{"formula": "rhombohedral Sc4IrCo2", "sg": "R-3m", "case": "neutral v_Co defect, 28 atoms/cell", "xc": "r2SCAN meta-GGA", "mean outward shift of the defect site's first shell of neighbours [Å]": 0.086, "largest shift of a host atom [Å]": 0.325}